Simulation summary

Calculations on trigonal LiTh2Te3 in P-3m1, #164 with r²SCAN+rVV10 yield a crystallographic density Dx of 7.81 g/cm^3, an energy above the convex hull of competing phases of 40 meV/atom, a cohesive energy of 4.91 eV atom⁻¹ and a total DOS at the Fermi energy of 0.41 per eV per atom. With DFT (r2SCAN), we obtain for cubic K2SiH6 in Fm-3m an E_f of -0.25 eV atom⁻¹. With r²SCAN, we obtain for GaP doped to 10^18.1 cm⁻³ with carbon and heat-treated at 500 °C following growth at 1000 °C in 10^−2 bar of hydrogen with the anion chemical potential a fraction 0.2 of the way from the anion-poor to the anion-rich limit a log10 hole carrier concentration (cm-3) of 18.00, an acceptor level EA of 0.0392 eV, a compensating charge density (log10 of the value in cm⁻³) of 12.82 and a supersaturation expressed as a chemical potential difference of 0.572 eV. With DFT (r2SCAN), we obtain for monoclinic RbAcTiO4 in P2_1/c, #14 an average volume per atom of 16.8 Å^3/atom. With DFT (r2SCAN), we obtain for Ba2MnH7 in Imm2 a calculated VBM–CBM gap of 1.14 eV. Calculations on a neutral missing oxygen atom (V_O) in cubic KTaO3 with DFT (r2SCAN) yield a vacancy-induced change in total magnetic moment of 0.00 μ_B. With DFT (LDA), we obtain for orthorhombic Si2(CN2)N2 in Aea2, #41 (compare: mixture) a V_LDA of 13.08 Å^3/atom and a LDA-calculated formation enthalpy ΔHf at 0 K of -0.903 eV atom⁻¹. Calculations on orthorhombic KCl3 in Pnma, #62 with r²SCAN+rVV10 yield a hole self-trapping energy of 0.62 eV and an ε_STH − ε_VBM of 1.94 eV. With G₀W₀@r²SCAN, we obtain for hexagonal CsSb4O6I in P6/mmm, #191 a calculated G0W0 band gap of 4.19 eV. With rev-vdW-DF2, we obtain for LaTe3 in Cmcm a crystallographic density Dx of 6.75 g/cm^3, an energy above the convex hull of competing phases of -7 meV/atom and a total DOS at the Fermi energy of 0.25 per eV per atom. Experimentally, LaTe3 (Cmcm) has a density of 6.88 g/cm³ (orthorhombic (pseudotetragonal)). With DFT (PBE), we obtain for L12 LaPd3 a calculated VBM–CBM gap of 0.00 eV. As measured, it has a band gap of 0 eV (a metal, no gap). Calculations on the trigonal Er3Pt2(01-12) surface in P-3m1, #164 with DFT (r2SCAN) yield a work function of 3.31 eV.